With rev-vdW-DF2, we obtain for Bi₃GaS₃TeSe₂ (Pm) a mixing energy relative to Bi₃GaS₃Te₃ and Bi₃GaS₃Se₃ in the Pm structure of 5.257 meV per atom and a hole eff. mass (directional harmonic avg.) of 0.547 m_0.